ωB97M-V//ωB97X-D3(BJ) run on the gas-phase dissociative electron attachment e⁻ + Ni(CO)2(CNMe) → Ni(CO)2 + CNMe⁻ (as loosely held pieces), CNMe: methyl isocyanide (remark: not checked against measurements) finished: thermochemical threshold energy at 0 K = 1.66 eV
HSE06 hybrid DFT run on zinc-blende InSb [F-43m], Ti-on-In substitution (Ti_In) finished: distance from the Ti atom to its nearest neighbour, Sb (charge 0) = 2.75 Å, displacement of the Ti atom from the lattice site (charge 0) = 0.12 Å
r2SCAN+rVV10 run on H2O2 on an amorphous HfO2 film surface with [OH] = 6.7 nm⁻², coverage 0.84 per nm², intact (remark: one small patch, and a learned potential made the glass) finished: deformation energy of the surface = 0.45 eV, deformation energy of the adsorbate = 0.09 eV, interaction energy of the deformed adsorbate and surface = -1.88 eV, nonlocal dispersion term of the adsorption energy = -0.25 eV, zero-point energy change on adsorption = 0.08 eV, highest harmonic wavenumber of the adsorbate = 3191 cm-1
r2SCAN meta-GGA run on NiAl [Pm-3m], Cu diffusion by exchange with a vacancy, on Ni's site, paired with a vacancy of Ni (remark: this method missed its lab check; an upper bound) finished: activation energy of diffusion at a fixed vacancy concentration = 2.82 eV